Calculated properties

With r2SCAN, we obtain for LiSr2Al(CN2)4 (space group C2/c) (remark: without LO-TO splitting) a maximum zone-center phonon frequency (no LO-TO splitting) of 2265 1/cm.

With r2SCAN, we obtain for Pt1 Sc1 Zn1 (space group Cmcm) (remark: without LO-TO splitting) a maximum zone-center phonon frequency (no LO-TO splitting) of 244 1/cm.

With r²SCAN+U, we obtain for Ga1 Mo1 O6 Sn1 (space group P42nm) (remark: without LO-TO splitting) a maximum zone-center phonon frequency (no LO-TO splitting) of 808 1/cm.

Calculations on Cr3 Mg2 Ni1 S8 (space group R-3m) with r2SCAN (remark: without LO-TO splitting) yield a maximum zone-center phonon frequency (no LO-TO splitting) of 395 1/cm.

With r²SCAN+U, we obtain for Tb2Co(SO4)2(TeO3)2 (space group P-1) (remark: without LO-TO splitting) a maximum zone-center phonon frequency (no LO-TO splitting) of 1162 1/cm.

With r²SCAN+U, we obtain for bonshtedtite (Na3Fe(CO3)(PO4)) (remark: without LO-TO splitting) a maximum zone-center phonon frequency (no LO-TO splitting) of 1533 1/cm.

Calculations on KLaSiS4 (space group P21) with r²SCAN+rVV10 (remark: without LO-TO splitting) yield a maximum zone-center phonon frequency (no LO-TO splitting) of 565 1/cm.

Calculations on S6 Sc3 Y1 (space group P21/m) with r2SCAN (remark: without LO-TO splitting) yield a maximum zone-center phonon frequency (no LO-TO splitting) of 379 1/cm.

Calculations on C6H4LiNO3 (space group C2/c) with r²SCAN+rVV10 (remark: without LO-TO splitting) yield a maximum zone-center phonon frequency (no LO-TO splitting) of 3223 1/cm.

Calculations on B4 U1 W1 (space group Cmmm) with r2SCAN (remark: without LO-TO splitting) yield a maximum zone-center phonon frequency (no LO-TO splitting) of 859 1/cm.

Calculations on Bi4Ru6O19 (space group P1) with r2SCAN (remark: has imaginary modes; without LO-TO splitting) yield a maximum zone-center phonon frequency (no LO-TO splitting) of 738 1/cm.

With r²SCAN+U, we obtain for Mn1 O6 Sn2 Zn1 (space group R3) (remark: without LO-TO splitting) a maximum zone-center phonon frequency (no LO-TO splitting) of 624 1/cm.

Calculations on Bi3 O7 Pt1 (space group C2221) with r2SCAN (remark: has imaginary modes; without LO-TO splitting) yield a maximum zone-center phonon frequency (no LO-TO splitting) of 665 1/cm.

With r2SCAN, we obtain for Al1 Ba1 O6 Ru1 (space group P312) (remark: without LO-TO splitting) a maximum zone-center phonon frequency (no LO-TO splitting) of 747 1/cm.

With r2SCAN, we obtain for Mg1 O32 Si16 (space group P2/m) (remark: without LO-TO splitting) a maximum zone-center phonon frequency (no LO-TO splitting) of 1257 1/cm.

Calculations on MgCdZn2Te4 (space group I-42m) with r²SCAN+rVV10 (remark: without LO-TO splitting) yield a maximum zone-center phonon frequency (no LO-TO splitting) of 274 1/cm.

With r2SCAN, we obtain for Al2 Cu1 Yb1 (space group R-3m) (remark: without LO-TO splitting) a maximum zone-center phonon frequency (no LO-TO splitting) of 422 1/cm.

With r²SCAN+rVV10, we obtain for K3BiSe3 (space group P213) (remark: without LO-TO splitting) a maximum zone-center phonon frequency (no LO-TO splitting) of 199 1/cm.

Calculations on H2 Hf1 S1 (space group R3m) with r2SCAN (remark: without LO-TO splitting) yield a maximum zone-center phonon frequency (no LO-TO splitting) of 1461 1/cm.

With r²SCAN+rVV10, we obtain for AgAlSiSe4 (space group I-4) (remark: without LO-TO splitting) a maximum zone-center phonon frequency (no LO-TO splitting) of 421 1/cm.

Calculations on Ag1 B1 O2 (space group C2/m) with r2SCAN (remark: without LO-TO splitting) yield a maximum zone-center phonon frequency (no LO-TO splitting) of 1233 1/cm.

With r²SCAN+rVV10, we obtain for Bi2 Ca1 Mg2 (space group P-3m1) (remark: without LO-TO splitting) a maximum zone-center phonon frequency (no LO-TO splitting) of 242 1/cm.

Calculations on Ge1 Hf3 N2 (space group P63/mmc) with r2SCAN (remark: without LO-TO splitting) yield a maximum zone-center phonon frequency (no LO-TO splitting) of 529 1/cm.

Calculations on Ir1 La2 O5 (space group I4/m) with r2SCAN (remark: has imaginary modes; without LO-TO splitting) yield a maximum zone-center phonon frequency (no LO-TO splitting) of 742 1/cm.